Simulation summary

DFT-r2SCAN gives Sr2TiMoO6 (P4/mmm) a lattice constant a of 5.582 Å, a lattice constant c of 3.923 Å, a density of 5.639 g/cm³, a mean distance to the nearest neighbour of 2.127 Å and a mean distance from Mo to its 6 nearest neighbours of 1.975 Å. r²SCAN+rVV10 gives cubic TaFe4Zn (F-43m) a density of states within about 0.4 eV of the Fermi level of 0.613 states/eV per atom, a spin polarisation near the Fermi level of -5.18 % and a largest spin moment on one atom of 2.189 μB.